DFT results

r2SCAN+rVV10 predicts that ordered CsCdI$_{0.5}$Br$_{2.5}$ (I422) has a conduction-band effective mass of 0.24 mₑ.
r2SCAN+rVV10 predicts that SrO$_{2}$H$_{2}$ (P$\bar{3}$m1) has a conduction-band effective mass of 0.48 mₑ.
PBEsol predicts that Bi$_{2}$SrO$_{4}$ (C2/m) has a conduction-band effective mass of 0.49 mₑ.
r2SCAN+rVV10 predicts that In$_{2}$MgSe$_{4}$ (Imma) has a conduction-band effective mass of 0.09 mₑ.
r2SCAN+rVV10 gives Ge$_{11}$Si$_{3}$ (R3) a conduction-band effective mass of 0.24 mₑ.
r²SCAN gives AlAuS$_{2}$ (R$\bar{3}$m) a conduction-band effective mass of 0.33 mₑ.
Experiment gives GaSe (hexagonal, P63/mmc) an electron mass of 1.6 m_e (along c). r2SCAN+rVV10 gives GaSe (C2/m) a conduction-band effective mass of 0.24 mₑ.
Experimentally, SnS (Pnma) has an electron mass of 0.45 m_e (density-of-states, approximate). r²SCAN predicts that SnS (C2/m) has a conduction-band effective mass of 0.20 mₑ.
r²SCAN gives BiNaS$_{2}$ (Fd$\bar{3}$m) a conduction-band effective mass of 0.36 mₑ.
r2SCAN+rVV10 gives CrNa$_{2}$Se$_{2}$ (Ibam) a conduction-band effective mass of 4.36 mₑ.
r²SCAN gives orthorhombic BeSiN$_{2}$ a conduction-band effective mass of 0.49 mₑ.
r²SCAN gives Mo$_{2}$KSbO$_{8}$ (P$\bar{1}$) a conduction-band effective mass of 6.21 mₑ.
r²SCAN gives SnCaBaS$_{4}$ (I$\bar{4}$) a conduction-band effective mass of 2.16 mₑ.
r2SCAN+D4 gives Cd$_{7}$Se$_{6}$Br$_{2}$ (P$\bar{4}$m2) a conduction-band effective mass of 0.16 mₑ.
r2SCAN+rVV10 predicts that AlGeSe (R$\bar{3}$m) has a conduction-band effective mass of 0.55 mₑ.
r2SCAN+rVV10 predicts that Ca$_{2}$SrSb$_{2}$ (P$\bar{3}$m1) has a conduction-band effective mass of 0.66 mₑ.